Computed values

Within r²SCAN, Sn₈EuCa₃ (space group P-3m1, No. 164) is found to have a formation energy per atom of -0.52 eV per atom.
Within r²SCAN, HgPb₃Se₂Te₂ (space group R-3m, No. 166) is found to have a formation energy per atom of -0.42 eV per atom.
Within LDA, CuHg2AlSe4 (space group I-4) (remark: doubtful: it includes the strain energy of another functional's geometry) is found to have a formation energy per atom of -0.41 eV per atom.
VWGe₂Si₂ (space group Cm, No. 8) was studied in SevenNet-0 (machine-learned potential), where its formation energy per atom equals -0.25 eV per atom.
Within rev-vdW-DF2, AlTa₂ (space group P6₃/mmc, No. 194) is found to have a formation energy per atom of -0.10 eV per atom. In experiments on AlTa2 (P42/mnm), the formation enthalpy is -34.2 kJ/mol (298 K, Knudsen effusion mass spectrometry).
Within r²SCAN, SnZnAu₂Te₄ (space group I-42m, No. 121) is found to have a formation energy per atom of -0.19 eV per atom.
Within SevenNet-l3i5 (machine-learned potential), Ni₂PdMoGe₂ (space group P4mm, No. 99) is found to have a formation energy per atom of -0.32 eV per atom.
ordered In₀.₆₂₅Ga₀.₃₇₅As (space group R3m, No. 160) was studied in GGA-PBEsol, where its formation energy per atom equals -0.21 eV per atom.
CoAsS4 (space group C2/m) was studied in vdW-DF2, where its formation energy per atom equals -0.28 eV per atom.
ordered Zn₀.₂₅Hg₀.₇₅Se (space group Amm2, No. 38) was studied in GGA-PBEsol, where its formation energy per atom equals -0.27 eV per atom.
Zn₃Pb₃Se₅Te (space group P3m1, No. 156) was studied in r²SCAN, where its formation energy per atom equals -0.56 eV per atom.
Within r²SCAN, NbHf₃N₄ (space group P-6m2, No. 187) is found to have a formation energy per atom of -1.69 eV per atom.